* hydrogen-terminated Si(001)-2×1 surface with SB steps in the rebonded configuration, reaction GeH2(g) + H* → GeH3* (insertion in a surface bond) at a surface Si atom that is rebonded to a step, 4.73 nm² surface cell: r2SCAN+rVV10 product-state bond length of the newly formed Ge–Si bond 2.37 Å, product-state bond length of the newly formed Ge–H bond 1.53 Å